Simulation summary

- tetragonal rutile SnO2, interstitial Na (Na_i): HSE (+1/0) defect level below the bottom of the conduction band 0.03 eV